{"formula": "Ba1 Ga4 O7", "sg": "No. 31", "xc": "r²SCAN", "directional harmonic mean hole mass ⟨1/m_h*⟩⁻¹ [m₀]": 2.541}
{"formula": "KLaZrSnO6", "sg": "I-4", "case": "+2% biaxial strain in the (110) plane", "xc": "GGA-PBEsol", "directional harmonic mean hole mass ⟨1/m_h*⟩⁻¹ [m₀]": 1.639, "E_strained − E_unstrained [meV/atom]": 10.30, "mean in-plane stress (negative in compression) [GPa]": 6.143}
{"formula": "H6 Mn1 Na1 Rb1", "sg": "No. 216", "xc": "rSCAN", "remark": "doubtful", "directional harmonic mean hole mass ⟨1/m_h*⟩⁻¹ [m₀]": 2.968}
{"formula": "Hf1 S3", "sg": "No. 11", "case": "uniaxial [100] strain of +3%", "xc": "TASK", "directional harmonic mean hole mass ⟨1/m_h*⟩⁻¹ [m₀]": 0.844}
{"formula": "Pb4 S5 Zn1", "sg": "No. 79", "case": "in the Pb₄CdS₅ lattice", "xc": "WC", "remark": "doubtful", "directional harmonic mean hole mass ⟨1/m_h*⟩⁻¹ [m₀]": 0.478}
{"formula": "Al6 In1 P7", "sg": "No. 160", "xc": "TASK", "directional harmonic mean hole mass ⟨1/m_h*⟩⁻¹ [m₀]": 0.430}
{"formula": "tetragonal perovskite KNbO₃", "case": "+2% equibiaxial strain in (110)", "xc": "GLLB-SC", "remark": "doubtful", "directional harmonic mean hole mass ⟨1/m_h*⟩⁻¹ [m₀]": 1.513}
{"formula": "O7 Si2 Y2", "sg": "No. 227", "case": "ε = +1% along [110], all other strain components zero", "xc": "GGA-PBEsol", "remark": "doubtful", "directional harmonic mean hole mass ⟨1/m_h*⟩⁻¹ [m₀]": 1.466}